KIrSe2 (P-3m1, no. 164) by HSE06 => volume 23.1 Å^3/atom
ScPdGa (P63/mmc) by WC => DOS near E_F (about ±0.2 eV) 0.451 states/eV per atom
TaWFe2Co8 (P-4m2, no. 115) by MACE-MPA-0 (machine-learned potential) => formation energy per atom -0.02 eV/atom
CsKMgPb (Ama2, no. 40) by PET-OMAD-S (machine-learned potential) (remark: without LO-TO splitting) => highest phonon wavenumber at q = 0 (without LO–TO splitting) 279 cm^-1
Mg3Cu3As4 (P-43m) by LDA => calculated band gap 0.00 eV
Ce2AgAuSi2 (P3m1), -3% uniaxial strain along [1-100] by mBEEF (remark: doubtful: the cells may be in different spin or electronic states, so their differences needn't come from the stated change) => DOS near E_F (about ±0.2 eV) 0.930 states/eV per atom, spin polarization around the Fermi energy 84.68 %, maximum local spin moment 0.947 Bohr magnetons
BiZnSbO (P4/nmm, no. 129) by HSE06 => calculated band gap 0.00 eV
Ba2Au4Zn3Ga (P-4m2), +4.5% biaxial strain in the (001) plane by r2SCAN (remark: doubtful) => E_strained − E_unstrained 18.06 meV per atom
ordered Sn0.5Ge2.5Pb (Pmm2, no. 25), -2.25% uniaxial strain along [001] by r2SCAN => maximum first-shell bond length around lead 2.848 Å, average transverse strain 0.746 %
MgHf4N5 (Immm, no. 71) by HSE06 => calculated band gap 0.00 eV
chalcopyrite CdSnAs2, +0.75% biaxial strain in the (110) plane by r2SCAN => volume 28.7 Å^3/atom
Ti6ZnBi2 (P-62m, no. 189) by SOGGA11 => volume 19.7 Å^3/atom